Simulation summary

Task: estimate the harmonic transition-state theory on optB88-vdW//rev-vdW-DF2 result for 1,3-cyclohexadiene dissociation (C6H8* → cyclo-CH₂CHCHCHCHCH* + H*) on Ru(10-15) (chd: 1,3-cyclohexadiene) (remark: the same calculation in rev-vdW-DF2 missed its lab check on barriers).
Answer: log10 of the forward rate constant in s⁻¹ at 200 °C 10.4, log10 of the forward rate constant in s⁻¹ at 300 °C 10.8, log10 of the forward rate constant in s⁻¹ at 400 °C 11.1, common logarithm of the rate constant of the back reaction in s⁻¹ per site, at 300 °C and unit coverages 6.5 and log10 of the reactive sticking coefficient at 300 °C 0.0

Task: estimate the scalar-relativistic r²SCAN result for an isolated pair of neutral Sc and Co atoms (lowest electronic state found, relative to the separate atoms) (remark: not checked against measurements; r2SCAN's free Co atom has a configuration that isn't the lowest in CCSD(T)).
Answer: interaction energy at a separation of 0.8 Å 157.8 eV, interaction energy at a separation of 0.9 Å 90.99 eV, interaction energy at a separation of 1 Å 52.46 eV, interaction energy at a separation of 1.1 Å 28.96 eV, interaction energy at a separation of 1.2 Å 14.59 eV and interaction energy at a separation of 1.3 Å 6.086 eV

Q: What does PBEsol + Boltzmann transport with a constant relaxation time give for NbBe₁₂ (I4/mmm, #139) (r2SCAN structure) (remark: the same calculation in r2SCAN missed its lab check on Hall coefficients for a constant mean free path)?
A: The ordinary low-field Hall coefficient RH for B ∥ a at 295 K (negative for electrons) is 4.37 ×10⁻¹⁰ m³/C, the ordinary Hall resistivity per unit field ρH/B at 295 K for weak B along c (negative for electron-like conduction) is 8.74 ×10⁻¹⁰ m³/C and the ordinary ⟨RH⟩ (295 K, B → 0, orientation average) is 5.83 ×10⁻¹⁰ m³/C.

Task: estimate the PBEsol (partly with r²SCAN force constants) + T-matrix result for the Fe interstitial (Feᵢ) in cubic diamond (C) (charge -1, 1 unpaired electron) (remark: not checked against measurements; leaves out scattering by the defect's spin or reorientation; rough, as its spin state depends on the k-points; sensitive to a small gap between the defect's levels).
Answer: frequency of resonant phonon scattering 4.9 THz